## HfH(NH)(ads) on HfN(100) with Hf/N termination
RPBE//rev-vdW-DF2 results
remark: the same calculation in rev-vdW-DF2 missed its lab check
formation energy (against Hf(s), NH3(g) and H2(g)): -0.54 eV

## Ni(CO) adsorbed on Al/Ni-terminated NiAl(110) precovered with 4.3 Al(CH3) per nm², 0.94 nm² cell
optB88-vdW//rev-vdW-DF2 results
remark: the same calculation in rev-vdW-DF2 missed its lab check on clean surfaces
formation energy (against Ni(s), CH4(g), H2O(g) and H2(g)): 0.19 eV
change in adsorption energy from the clean surface (positive if weaker): -1.65 eV

## Si2CN4 in Aea2, vanadium (V, which isn't a vacancy) on C's site
DD-RSH-CAM results
remark: less sure for a partly filled d or f shell; a charge may not be stable; this method missed its lab check
transition level above valence band (0/-1): 4.88 eV
transition level below conduction band (0/-1): 2.57 eV
transition level above valence band (-1/-2): 4.95 eV
transition level below conduction band (-1/-2): 2.51 eV

## reaction Ni(CO)4* → Ni(CO)3* + CO* on Ni-terminated δ-Ni2Si(100) (axes b < a < c) precovered with 3.8 CO per nm², cell cross-section 1.05 nm^2
RPBE//rev-vdW-DF2 results
remark: the layer rearranges into a higher form than its reference, and a lower one may exist; only an estimate, as no saddle converged
energy of the transition state relative to the gas-phase reactant: -0.23 eV

## wurtzite AlN with Mg on 8.33% of the cation sites and Hf on 8.33% of the cation sites, (0001) film at 0% biaxial strain, one quasi-random Al40Mg4Hf4N48 cell, lowest unconstrained path found for polarization reversal in 48 formula units
r²SCAN results
remark: not checked against measurements
switching barrier: 78.2 meV per formula unit

## displacement of 2 H₂O from [Sn(H₂O)₅]²⁺(aq) by C₂H₈N₂(aq) to form [Sn(C₂H₉N₂)(OH)(H₂O)₂]²⁺(aq), ligand, in any protonation state: ethylenediamine
PBE0-D3(BJ)/SMD//B3LYP-D4 with 12 explicit outer waters results
remark: the same calculation in ωB97M-V/SMD missed its lab check; the method's mean absolute error on like measurements is 3.3 log units; a structure keeps a stray imaginary mode
log10 of the binding constant at 25 °C: 9.1

## monoclinic HfO2 in P21/c, vacancy of O next to a vacancy of O, on the O site with 4 Hf neighbours at a mean 2.20 Å and the O site with 3 Hf neighbours at a mean 2.08 Å, net spin 0 μB at charge +2 and 1 μB at charge +1, in a metastable form at charge +2
HISS + one-dimensional multiphonon theory with HSE06 coupling results
remark: the pair isn't bound at some charges; other routes probably dominate; depends on where the coupling is taken; such values missed their lab check badly, and real capture can be far faster
direct multiphonon capture cross-section at 300 K (electron capture at charge +2): 8.5e-20 cm²

## Ni/2H-WS₂ (adatom on a free-standing monolayer, ε_xx = ε_yy = +2%)
r²SCAN+rVV10+SOC results
remark: such values missed their lab check
transition level above valence band (+1/0): -0.17 eV
transition level below conduction band (+1/0): 1.60 eV
transition level relative to the vacuum level (+1/0): -5.96 eV

## the reaction CH3CH2I* → CH2CH2I* + H* on Mo(110) precovered with 2.3 (Cp) per nm², 1.75 nm² cell
r²SCAN+rVV10//rev-vdW-DF2 results
remark: the same calculation in rev-vdW-DF2 missed its lab check on clean surfaces' barriers; the saddle is mainly another motion than the bond's breaking; further bonds break past the saddle
activation barrier from the adsorbed reactant: 0.17 eV

## MgO in Fm-3m, Li on Mg's site next to N on O's site, charge +1, spin 1/2, about C1 symmetry, nucleus: O with 6 Mg at 2.09 to 2.14 Å, 2.79 Å from the atom with the most spin
DD-PBE0 on HSE06 geometries results
remark: this charge is never the stable one
isotropic ¹⁷O hyperfine coupling a: -1.06 MHz
axial ¹⁷O hyperfine coupling b (A∥ = a + 2b): -2.29 MHz
quadrupole coupling eQVzz/h of ¹⁷O: -0.78 MHz
net spin on the atom (in its Voronoi cell): 0.011 electrons

## Mg1 Se8 Zn7 in F4̄3m, rhenium on the magnesium site, chemically ordered alloy
r²SCAN with HSE06 band edges results
zero phonon line (electron capture at charge +2): 1.81 eV
relaxation energy (electron capture at charge +2): 0.20 eV
mean phonon energy (electron capture at charge +2): 23 meV
lower bound on the Huang Rhys factor (electron capture at charge +2): 8.5
classical barrier to nonradiative capture (electron capture at charge +2): 3.30 eV
emission width at 300 K (electron capture at charge +2): 0.25 eV

## 2H-aluminum nitride, titanium on the aluminum site, spin magnetic moments of 1 and 2 μB in charge states 0 and -1, respectively
DD-r²SCAN results
remark: such barriers missed their lab check, and real ones can be far lower
classical capture barrier from the configuration-coordinate curves (electron capture at charge 0): 0.08 eV
Marcus capture barrier (electron capture at charge 0): 0.06 eV

## the reaction CH3CH2CH3* → CH3CH2CH2* + H* on Si-terminated Mo5Si3(110)
r²SCAN+rVV10//rev-vdW-DF2 results
remark: the same calculation in rev-vdW-DF2 missed its lab check
activation barrier from the adsorbed reactant: 1.02 eV
energy of the transition state relative to the gas-phase reactant: 0.67 eV

## polar orthorhombic (Pca21) HfO2 with Nd on 6.25% of the cation sites and compensating vacancies on 1.56% of the O sites, (111) film at -2% biaxial strain, one quasi-random Hf30Nd2O63 cell, uniform polarization reversal with oxygen crossing the cation planes, through Pbcm
r²SCAN results
remark: not checked against measurements
switching barrier: 156.0 meV per formula unit
energy of the reversed state relative to the start, with the dopants left in place: 12.4 meV per formula unit
spontaneous polarization (half the charge switched along c): 66.9 μC/cm²

## polar orthorhombic (Pca21) ZrO2 with Ca on 6.25% of the cation sites and compensating vacancies on 3.12% of the O sites, (001) film at +2% biaxial strain, one quasi-random Zr30Ca2O62 cell, lowest unconstrained path found for polarization reversal in 32 formula units
r²SCAN+rVV10 results
remark: not checked against measurements; the polar phase is strongly distorted; its saddle is one of uniform reversal
switching barrier: 19.6 meV per formula unit

## HfF₄(1̄11), reaction Hf* + 4 F* + Si(CH3)3(OCH3)(g) → Hf vacancy + HfF3(OCH3)(g) + SiF(CH3)3(g) at a top Hf atom (originally bonded to 6 F), 1.78 nm^2 surface supercell
HSE06-D3(BJ)//r²SCAN+rVV10 results
remark: r2SCAN+rVV10 missed its lab check on which materials etch
overall reaction energy per atom removed: 2.60 eV